At the DD-PBE0 on HSE06 geometries level, Hg incorporated on the Mg sublattice (Hg<sub>Mg</sub>) in MgO (magnesium monoxide) (charge -1, spin 1/2, about Oh symmetry, nucleus: Mg with 6 O at 2.08 to 2.10 Å, 5.95 Å from the atom with the most spin, mean of 12 alike) (remark: the isotropic part lacks core polarization) shows a ²⁵Mg isotropic hyperfine coupling constant of -0.66 MHz and an anisotropic ²⁵Mg hyperfine coupling constant b (A∥ = a + 2b) of -0.02 MHz.